1. polar Pca2_1 ZrO2(001) slab between the (111) faces of two rhodium electrodes shorted together, 8 cation planes thick, fcc Rh strained to fit the film, abrupt single-domain model, polarization counted from cubic fluorite, planes counted from the interface that the polarization points away from: r²SCAN+rVV10 (remark: not checked against measurements) mean Bader charge per cation in cation plane 1 2.59 e, mean Bader charge per cation in cation plane 2 2.68 e, mean Bader charge per cation in cation plane 3 2.68 e, mean Bader charge per cation in cation plane 4 2.68 e, mean Bader charge per cation in cation plane 5 2.68 e, mean Bader charge per cation in cation plane 6 2.68 e
2. polar Pca2_1 Hf0.5Zr0.5O2(001) slab between the (110) faces of two tungsten electrodes shorted together, 8 cation planes thick, ordered alloy, bcc W strained to fit the film, abrupt single-domain model, polarization counted from cubic fluorite, planes counted from the interface that the polarization points away from: r²SCAN+rVV10 (remark: not checked against measurements) mean Bader charge per cation in cation plane 1 2.45 e, mean Bader charge per cation in cation plane 2 2.67 e, mean Bader charge per cation in cation plane 3 2.67 e, mean Bader charge per cation in cation plane 4 2.67 e, mean Bader charge per cation in cation plane 5 2.67 e, mean Bader charge per cation in cation plane 6 2.67 e
3. short-circuited TaN(111)/Zn0.67Mg0.33O(0001)/TaN(111) capacitor with a wurtzite film and Ta-terminated electrodes, 8 cation planes thick, ordered alloy with zigzag chains of the rarer cation, rock-salt TaN strained to fit the film, single domain, planes counted from the interface that the polarization points away from: r²SCAN+rVV10 (remark: not checked against measurements; an interface reacted) mean Bader charge per cation in cation plane 1 0.98 e, mean Bader charge per cation in cation plane 2 1.40 e, mean Bader charge per cation in cation plane 3 1.41 e, mean Bader charge per cation in cation plane 4 1.41 e, mean Bader charge per cation in cation plane 5 1.41 e, mean Bader charge per cation in cation plane 6 1.40 e
4. zero-bias junction of FE ZrO2(111) (Pca2_1) with W-terminated WN(0001) on both sides, 6 cation layers thick, NiAs-type WN strained to match the film, single domain with abrupt interfaces, polarization relative to cubic fluorite, layers numbered along the polarization direction: r²SCAN+rVV10 (remark: not checked against measurements) mean Bader charge per cation in cation plane 1 2.52 e, mean Bader charge per cation in cation plane 2 2.68 e, mean Bader charge per cation in cation plane 3 2.68 e, mean Bader charge per cation in cation plane 4 2.68 e, mean Bader charge per cation in cation plane 5 2.68 e, mean Bader charge per cation in cation plane 6 2.41 e
5. a shorted capacitor of polar (Pca21) Hf0.5Zr0.5O2 (001) between Ir(111) electrodes, 8 cation planes thick, ordered alloy, fcc Ir strained to fit the film, abrupt single-domain model, polarization counted from cubic fluorite, planes counted from the interface that the polarization points away from: r²SCAN+rVV10 (remark: not checked against measurements; the electrode is strained by up to 6.7%) mean Bader charge per cation in cation plane 1 2.59 e, mean Bader charge per cation in cation plane 2 2.67 e, mean Bader charge per cation in cation plane 3 2.67 e, mean Bader charge per cation in cation plane 4 2.67 e, mean Bader charge per cation in cation plane 5 2.67 e, mean Bader charge per cation in cation plane 6 2.67 e
6. tetragonal (P4mm) KNbO3(001) sandwiched between SrO-terminated SrIrO3(001) electrodes under short-circuit conditions, 17 cation planes thick, ending in NbO2, cubic perovskite SrIrO3 strained to fit the film, abrupt single-domain model, planes counted from the interface that the polarization points away from: r²SCAN+rVV10 (remark: not checked against measurements) mean Bader charge per cation in cation plane 1 2.84 e, mean Bader charge per cation in cation plane 2 0.83 e, mean Bader charge per cation in cation plane 3 2.86 e, mean Bader charge per cation in cation plane 4 0.83 e, mean Bader charge per cation in cation plane 5 2.86 e, mean Bader charge per cation in cation plane 6 0.83 e
7. a shorted capacitor of polar (Pca21) HfO2 (001) between B-ended TiB2(0001) electrodes, 8 cation planes thick, AlB2-type TiB2 strained to fit the film, abrupt single-domain model, polarization counted from cubic fluorite, planes counted from the interface that the polarization points away from: r²SCAN+rVV10 (remark: not checked against measurements) mean Bader charge per cation in cation plane 1 2.57 e, mean Bader charge per cation in cation plane 2 2.65 e, mean Bader charge per cation in cation plane 3 2.65 e, mean Bader charge per cation in cation plane 4 2.65 e, mean Bader charge per cation in cation plane 5 2.65 e, mean Bader charge per cation in cation plane 6 2.66 e
8. ferroelectric t-BaTiO3(001) (P4mm) between (001)-oriented platinum plates with no voltage across them, 21 cation planes thick, ending in BaO, fcc Pt strained to fit the film, abrupt single-domain model, planes counted from the interface that the polarization points away from: r²SCAN+rVV10 (remark: not checked against measurements) mean Bader charge per cation in cation plane 1 1.50 e, mean Bader charge per cation in cation plane 2 2.27 e, mean Bader charge per cation in cation plane 3 1.57 e, mean Bader charge per cation in cation plane 4 2.28 e, mean Bader charge per cation in cation plane 5 1.56 e, mean Bader charge per cation in cation plane 6 2.28 e
9. polar Pca2_1 Hf0.5Zr0.5O2(001) slab between the (111) faces of two rhodium electrodes shorted together, 8 cation monolayers, chemically ordered, fcc Rh epitaxially strained to the ferroelectric, atomically sharp interfaces, monodomain, P referenced to the Fm-3m fluorite phase, layers counted along P: r²SCAN+rVV10 (remark: not checked against measurements; the electrode is strained by up to 5.4%) mean Bader charge per cation in cation plane 1 2.59 e, mean Bader charge per cation in cation plane 2 2.67 e, mean Bader charge per cation in cation plane 3 2.67 e, mean Bader charge per cation in cation plane 4 2.67 e, mean Bader charge per cation in cation plane 5 2.67 e, mean Bader charge per cation in cation plane 6 2.67 e
10. ferroelectric t-BaTiO3(001) (P4mm) between (001)-oriented rhodium plates with no voltage across them, 17 cation planes thick, ending in TiO2, fcc Rh strained to fit the film, abrupt single-domain model, planes counted from the interface that the polarization points away from: r²SCAN+rVV10 (remark: not checked against measurements) mean Bader charge per cation in cation plane 1 2.13 e, mean Bader charge per cation in cation plane 2 1.57 e, mean Bader charge per cation in cation plane 3 2.29 e, mean Bader charge per cation in cation plane 4 1.56 e, mean Bader charge per cation in cation plane 5 2.30 e, mean Bader charge per cation in cation plane 6 1.56 e
11. a shorted capacitor of polar (Pca21) HfO2 (001) between Ti-ended TiN(111) electrodes, 6 cation planes thick, rock-salt TiN strained to fit the film, abrupt single-domain model, polarization counted from cubic fluorite, planes counted from the interface that the polarization points away from: r²SCAN+rVV10 (remark: not checked against measurements) mean Bader charge per cation in cation plane 1 2.19 e, mean Bader charge per cation in cation plane 2 2.65 e, mean Bader charge per cation in cation plane 3 2.66 e, mean Bader charge per cation in cation plane 4 2.65 e, mean Bader charge per cation in cation plane 5 2.64 e, mean Bader charge per cation in cation plane 6 1.88 e
12. shorted MFM capacitor with a Pca21 ZrO2(001) ferroelectric layer and SrVO3(001) electrodes (SrO termination), 8 cation planes thick, cubic perovskite SrVO3 strained to fit the film, abrupt single-domain model, polarization counted from cubic fluorite, planes counted from the interface that the polarization points away from: r²SCAN+rVV10 (remark: not checked against measurements; the electrode is strained by up to 6.3%) mean Bader charge per cation in cation plane 1 2.62 e, mean Bader charge per cation in cation plane 2 2.68 e, mean Bader charge per cation in cation plane 3 2.68 e, mean Bader charge per cation in cation plane 4 2.68 e, mean Bader charge per cation in cation plane 5 2.68 e, mean Bader charge per cation in cation plane 6 2.68 e
13. a shorted capacitor of polar (Pca21) HfO2 (001) between Ru(0001) electrodes, 8 cation planes thick, hcp Ru strained to fit the film, abrupt single-domain model, polarization counted from cubic fluorite, planes counted from the interface that the polarization points away from: r²SCAN+rVV10 (remark: not checked against measurements; the electrode is strained by up to 6.4%) mean Bader charge per cation in cation plane 1 2.57 e, mean Bader charge per cation in cation plane 2 2.66 e, mean Bader charge per cation in cation plane 3 2.65 e, mean Bader charge per cation in cation plane 4 2.66 e, mean Bader charge per cation in cation plane 5 2.66 e, mean Bader charge per cation in cation plane 6 2.66 e
14. shorted MIM structure with ruthenium-terminated RuAl(001) plates and a (001)-oriented P4mm BaTiO3 insulator, 16 cation planes thick, ending in TiO2 below and BaO above, CsCl-type RuAl strained to fit the film, abrupt single-domain model, polarized toward the top interface, planes counted from the interface that the polarization points away from: r²SCAN+rVV10 (remark: not checked against measurements; the electrode is strained by up to 5.9%) mean Bader charge per cation in cation plane 1 2.12 e, mean Bader charge per cation in cation plane 2 1.57 e, mean Bader charge per cation in cation plane 3 2.30 e, mean Bader charge per cation in cation plane 4 1.56 e, mean Bader charge per cation in cation plane 5 2.30 e, mean Bader charge per cation in cation plane 6 1.56 e
15. shorted MIM structure with rhodium-terminated RhAl(001) plates and a (001)-oriented P4mm KNbO3 insulator, t_FE = 17 cation layers, NbO2-terminated, RhAl (CsCl type) strained to the FE lattice, sharp interfaces, single domain, layer index starting at the interface at the tail of P: r²SCAN+rVV10 (remark: not checked against measurements; the electrode is strained by up to 5.6%) mean Bader charge per cation in cation plane 1 2.61 e, mean Bader charge per cation in cation plane 2 0.83 e, mean Bader charge per cation in cation plane 3 2.85 e, mean Bader charge per cation in cation plane 4 0.83 e, mean Bader charge per cation in cation plane 5 2.85 e, mean Bader charge per cation in cation plane 6 0.83 e
16. shorted capacitor of monoclinic (P21/c) ZrO2 (001) between Ti-ended TiN(111) electrodes, 8 cation planes thick, clamped to the polar phase's lattice, twofold axis a along the polar phase's long axis, rock-salt TiN strained to fit the film, abrupt single-domain model, planes counted from an interface, mean of both sides: r²SCAN+rVV10 (remark: not checked against measurements) mean Bader charge per cation in cation plane 1 2.01 e, mean Bader charge per cation in cation plane 2 2.66 e, mean Bader charge per cation in cation plane 3 2.67 e, mean Bader charge per cation in cation plane 4 2.67 e
17. a shorted capacitor of tetragonal (P4mm) BaTiO3 (001) between TiC(001) electrodes, 17 cation planes thick, ending in BaO, rock-salt TiC strained to fit the film, abrupt single-domain model, planes counted from the interface that the polarization points away from: r²SCAN+rVV10 (remark: not checked against measurements; the electrode is strained by up to 8.2%) mean Bader charge per cation in cation plane 1 1.50 e, mean Bader charge per cation in cation plane 2 2.27 e, mean Bader charge per cation in cation plane 3 1.56 e, mean Bader charge per cation in cation plane 4 2.28 e, mean Bader charge per cation in cation plane 5 1.56 e, mean Bader charge per cation in cation plane 6 2.28 e
18. a shorted capacitor of polar (Pca21) Hf0.5Zr0.5O2 (001) between Mo(110) electrodes, 8 cation planes thick, ordered alloy, bcc Mo strained to fit the film, abrupt single-domain model, polarization counted from cubic fluorite, with Nb in place of all the outermost cations and 1/2 O added for each outermost cation at its top interface, polarized toward the top interface, planes counted from the interface that the polarization points away from: r²SCAN+rVV10 (remark: not checked against measurements) mean Bader charge per cation in cation plane 1 2.45 e, mean Bader charge per cation in cation plane 2 2.67 e, mean Bader charge per cation in cation plane 3 2.67 e, mean Bader charge per cation in cation plane 4 2.67 e, mean Bader charge per cation in cation plane 5 2.67 e, mean Bader charge per cation in cation plane 6 2.67 e
19. zero-bias junction of FE ZrO2(001) (Pca2_1) with Ta-terminated TaC(111) on both sides, 8-cation-layer single-domain film, rock-salt TaC electrodes strained to match it, atomically abrupt interfaces, polarization relative to the cubic fluorite phase, layers counted from the interface at the tail of the polarization vector: r²SCAN+rVV10 (remark: not checked against measurements) mean Bader charge per cation in cation plane 1 2.36 e, mean Bader charge per cation in cation plane 2 2.67 e, mean Bader charge per cation in cation plane 3 2.68 e, mean Bader charge per cation in cation plane 4 2.68 e, mean Bader charge per cation in cation plane 5 2.68 e, mean Bader charge per cation in cation plane 6 2.68 e
20. (0001)-oriented wurtzite AlN between short-circuited (110)-oriented MoSi2 electrodes, 8 cation planes thick, tetragonal MoSi2 strained to fit the film, abrupt single-domain model, planes counted from the interface that the polarization points away from: r²SCAN+rVV10 (remark: not checked against measurements; an electrode reconstructed) mean Bader charge per cation in cation plane 1 2.39 e, mean Bader charge per cation in cation plane 2 2.40 e, mean Bader charge per cation in cation plane 3 2.40 e, mean Bader charge per cation in cation plane 4 2.40 e, mean Bader charge per cation in cation plane 5 2.40 e, mean Bader charge per cation in cation plane 6 2.40 e
21. a shorted capacitor of polar (Pca21) ZrO2 (001) between N-ended VN(111) electrodes, 8 cation planes thick, rock-salt VN strained to fit the film, abrupt single-domain model, polarization counted from cubic fluorite, planes counted from the interface that the polarization points away from: r²SCAN+rVV10 (remark: not checked against measurements; the electrode is strained by up to 5.0%; an electrode reconstructed) mean Bader charge per cation in cation plane 1 2.63 e, mean Bader charge per cation in cation plane 2 2.68 e, mean Bader charge per cation in cation plane 3 2.68 e, mean Bader charge per cation in cation plane 4 2.68 e, mean Bader charge per cation in cation plane 5 2.68 e, mean Bader charge per cation in cation plane 6 2.68 e
22. ferroelectric t-PbTiO3(001) (P4mm) between (001)-oriented platinum plates with no voltage across them, 17 cation planes thick, ending in PbO, fcc Pt strained to fit the film, abrupt single-domain model, with Ca in place of all the outermost cations at its top interface, polarized toward the top interface, planes counted from the interface that the polarization points away from: r²SCAN+rVV10 (remark: not checked against measurements) mean Bader charge per cation in cation plane 1 1.39 e, mean Bader charge per cation in cation plane 2 2.30 e, mean Bader charge per cation in cation plane 3 1.44 e, mean Bader charge per cation in cation plane 4 2.31 e, mean Bader charge per cation in cation plane 5 1.44 e, mean Bader charge per cation in cation plane 6 2.31 e
23. a shorted capacitor of polar (Pca21) Hf0.5Zr0.5O2 (111) between Ru(0001) electrodes, 6 cation planes thick, ordered alloy, hcp Ru strained to fit the film, abrupt single-domain model, polarization counted from cubic fluorite, with Al in place of all the outermost cations and 1/2 O removed for each outermost cation at its top interface, polarized away from the top interface, planes counted from the interface that the polarization points away from: r²SCAN+rVV10 (remark: not checked against measurements) mean Bader charge per cation in cation plane 1 2.44 e, mean Bader charge per cation in cation plane 2 2.67 e, mean Bader charge per cation in cation plane 3 2.67 e, mean Bader charge per cation in cation plane 4 2.67 e, mean Bader charge per cation in cation plane 5 2.67 e, mean Bader charge per cation in cation plane 6 2.52 e
24. short-circuited TiN(111)/Ga0.67Sc0.33N(0001)/TiN(111) capacitor with a wurtzite film and N-terminated electrodes, single-domain ordered alloy film of 8 cation planes, less abundant cation in zigzag chains, atomically sharp contacts to rock-salt TiN strained to the film, first plane at the interface P points away from: r²SCAN+rVV10 (remark: not checked against measurements) mean Bader charge per cation in cation plane 1 1.70 e, mean Bader charge per cation in cation plane 2 1.71 e, mean Bader charge per cation in cation plane 3 1.70 e, mean Bader charge per cation in cation plane 4 1.70 e, mean Bader charge per cation in cation plane 5 1.70 e, mean Bader charge per cation in cation plane 6 1.70 e